Computed values

Task: estimate the PBEsol result for Si: the Si(001) surface with 2 O and 4 H added, and 2 Si removed, structure 54592c.
Answer: E − E<sub>initial</sub> -0.51 eV